DFT results

Within r2SCAN, HfZr3AlN3 (space group No. 187) is found to have a ρ of 7.696 g cm⁻³, an average nearest-neighbor distance of 2.345 Å, a unit cell dimension a of 3.223 Å, a lattice constant c of 25.00 Å and an average first-shell bond length around the Zr site of 2.292 Å.

Hf3MoTi2N6 (space group No. 12) was studied in r2SCAN, where its ρ equals 10.50 g cm⁻³, its average nearest-neighbor distance equals 2.161 Å, its unit cell dimension a equals 9.854 Å, its b-axis length equals 4.407 Å, its lattice constant c equals 6.228 Å and its cell angle beta (conventional cell) equals 108.4 deg.

Within PBEsol, HgZn4Se3Te2 (space group No. 160) is found to have a ρ of 6.155 g cm⁻³, an average nearest-neighbor distance of 2.511 Å, a unit cell dimension a of 4.161 Å, a lattice constant c of 51.50 Å and a mean distance d_avg of the 4 nearest atoms from the Hg site of 2.749 Å.

Experimentally, Sc (P63/mmc) has a density of 3 g/cm³ (α, 300 K) and a = 3.308, c = 5.267 Å (close-packed hexagonal). hcp scandium (space group No. 194) was studied in LDA, where its ρ equals 3.312 g cm⁻³, its average nearest-neighbor distance equals 3.114 Å, its unit cell dimension a equals 3.231 Å, its lattice constant c equals 4.986 Å and its mean distance d_avg of the 12 nearest atoms from the Sc site equals 3.172 Å.

Within PBEsol, CaCdO2 (space group No. 123) is found to have a ρ of 5.767 g cm⁻³, an average nearest-neighbor distance of 2.364 Å, a unit cell dimension a of 3.352 Å, a lattice constant c of 4.728 Å and a mean distance d_avg of the 5 nearest atoms from the Cd site of 2.368 Å.

Within r2SCAN, HfTiN (space group No. 6) is found to have a ρ of 9.634 g cm⁻³, an average nearest-neighbor distance of 2.136 Å, a unit cell dimension a of 5.169 Å, a b-axis length of 3.141 Å, a lattice constant c of 10.21 Å and a cell angle beta (conventional cell) of 91.84 deg.

In experiments on CoFe (phase not stated), the density is 8031 kg/m³. Within PBEsol, CoFe (space group P4/mmm) is found to have a ρ of 8.848 g cm⁻³, an average nearest-neighbor distance of 2.430 Å, a unit cell dimension a of 2.430 Å, a lattice constant c of 10.94 Å and a mean distance d_avg of the 12 nearest atoms from the Co site of 2.449 Å.

Within PBEsol, Mg3CdS4 (space group No. 187) is found to have a ρ of 2.998 g cm⁻³, an average nearest-neighbor distance of 2.492 Å, a unit cell dimension a of 4.317 Å, a lattice constant c of 10.77 Å and a mean distance d_avg of the 5 nearest atoms from the Cd site of 2.604 Å.

Experiment gives NaGdS2 (R-3m) a = 4.009, c = 19.87 Å (α-NaFeO2 type, X-ray diffraction). Within LDA, sodium gadolinium sulfide (space group No. 166) is found to have a ρ of 4.679 g cm⁻³, an average nearest-neighbor distance of 2.757 Å, a unit cell dimension a of 3.944 Å, a lattice constant c of 19.32 Å and a mean distance d_avg of the 6 nearest atoms from the Gd site of 2.725 Å.

Co6HfSiGe5 (space group No. 183) was studied in PBEsol, where its ρ equals 9.412 g cm⁻³, its average nearest-neighbor distance equals 2.413 Å, its unit cell dimension a equals 4.952 Å, its lattice constant c equals 7.672 Å and its mean distance d_avg of the 20 nearest atoms from the Hf site equals 2.998 Å.

Within PBEsol, Sc2InGaN4 (space group R-3m) is found to have a ρ of 6.204 g cm⁻³, an average nearest-neighbor distance of 2.213 Å, a unit cell dimension a of 3.179 Å, a lattice constant c of 30.32 Å and a mean distance d_avg of the 6 nearest atoms from the Ga site of 2.180 Å.

barium hexafluorostannate (space group No. 148) was studied in PBE, where its ρ equals 3.364 g cm⁻³, its average nearest-neighbor distance equals 2.081 Å, its unit cell dimension a equals 6.271 Å, its lattice constant c equals 16.09 Å and its mean distance d_avg of the 6 nearest atoms from the Ba site equals 2.621 Å.

Within PBEsol, TiMoC2 (space group No. 123) is found to have a ρ of 6.990 g cm⁻³, an average nearest-neighbor distance of 2.144 Å, a unit cell dimension a of 3.049 Å, a lattice constant c of 4.288 Å and a mean distance d_avg of the 6 nearest atoms from the Mo site of 2.152 Å.

Within PBE, scandium chromite (space group No. 161) (AFM, alternating (10-10) planes) is found to have a ρ of 4.478 g cm⁻³ and an average nearest-neighbor distance of 2.003 Å.

Within PBEsol, BaSrHgBi2 (space group No. 156) is found to have a ρ of 7.705 g cm⁻³, an average nearest-neighbor distance of 3.217 Å, a unit cell dimension a of 4.985 Å, a lattice constant c of 8.447 Å and an average first-shell bond length around the Bi site of 3.303 Å.

In experiments on MgO (periclase, Fm-3m), the density is 3.6 g/cm³ (specific gravity). wurtzite magnesia was studied in PBEsol, where its ρ equals 2.824 g cm⁻³, its average nearest-neighbor distance equals 1.975 Å, its unit cell dimension a equals 3.302 Å, its lattice constant c equals 5.019 Å and its mean distance d_avg of the 4 nearest atoms from the Mg site equals 1.980 Å.